crystal  space group  system  theory  E_vac − EF [eV]
Sc2Fe3Al  P63/mmc  (11-22) surface  r²SCAN  3.73